First-principles data

We ran r2SCAN+rVV10 on C6N4S2Cl2 (space group P21/c) and found that its crystal lattice energy is 130.5 kJ/mol.